First-principles data

methyl-functionalized amorphous SiO2 (model of SiOCH) with 2.8 Si-CH3/nm² and 1.4 OH/nm², tetrakis(dimethylamido)molybdenum adsorbed, surface cell area 1.45 nm² by ωB97M-V//r2SCAN+rVV10 (remark: not checked against measurements; one patch of a glass that a learned potential made; the slab may have a lower form) => ΔE_ads for the molecularly adsorbed state (negative = stable) -0.92 eV
bare Ru(0001), bis(ethylcyclopentadienyl)ruthenium adsorbed on a full inhibitor layer of butylamine (bound by BuNH2 → C4H10N* + ½ H2; 2.5 per nm²), 1.57 nm² cell by r2SCAN+rVV10 (remark: not checked against measurements) => ΔE_ads for the molecularly adsorbed state (negative = stable) -0.91 eV